compound; space group; method; width of the photon-energy range with hyperbolic dispersion [eV]; average imaginary part of the interband relative permittivity (800–2500 nm)
Ca2Ir2GaGe3; Cm; r2SCAN meta-GGA; 0.00; 28
CaLaY2In4; R-3m; r2SCAN meta-GGA; 0.00; 28
Zr6IrN4; Cmcm; r2SCAN meta-GGA; 0.00; 40
YZr2Zn6; P6/mmm; r2SCAN meta-GGA; 0.00; 28
La2MgPd4Sn3; P-4m2; r2SCAN meta-GGA; 0.00; 33
LaPdZn2Ga; Imm2; r2SCAN meta-GGA; 0.00; 46
RhAg2Ga8; C2/m; r2SCAN meta-GGA; 0.00; 49
Ca2YMg6; P6/mmm; r2SCAN meta-GGA; 0.00; 34
Zr3Ni; Cmcm; r2SCAN meta-GGA; 0.00; 51
AuGeTe4; C2/m; r2SCAN+rVV10; 0.00; 65
Sc4SbN3; P63/mmc; r2SCAN meta-GGA; 0.00; 29
BaRh2Sb; R-3m; r2SCAN+rVV10; 0.10; 20
BaAu5In; R-3m; r2SCAN meta-GGA; 0.00; 56
ScMg5; P4/mmm; r2SCAN meta-GGA; 0.00; 54
ScFeRu; Imma; r2SCAN meta-GGA; 0.00; 48
MgPd2ZnGa; P21/m; r2SCAN meta-GGA; 0.00; 30
La8NiAg2; C2/m; r2SCAN meta-GGA; 0.00; 56
ZrNi4Ga3; R-3m; r2SCAN meta-GGA; 0.00; 38
Hf3Ni2Zn3; P-62m; r2SCAN meta-GGA; 0.00; 31
SrMgZn17; R3m; r2SCAN meta-GGA; 0.00; 74
LiSc2Te3; Immm; r2SCAN+rVV10; 0.02; 2.9
Mg4PdSn; C2/c; r2SCAN meta-GGA; 0.00; 49
Sr3Pt4Zn4; Immm; r2SCAN meta-GGA; 0.00; 29
Ba2Sr4As3O2; I4/mmm; r2SCAN+rVV10; 0.18; 4.8